tetragonal SrTiO₃(001), SrO-ended, hydroxylated and restructured, bearing OH bridged between two Sr as well as lattice OH, with 5.0 OH nm⁻² replaced by F, 1.21 nm² slab cell; r2SCAN+rVV10 (remark: from a provisional projection); ⟨ICOHP⟩ of F–Sr bonds, added F bound to 2 Sr: -1.13 eV; avg. F-Sr bond order from ICOBI, added F on 2 Sr: 0.13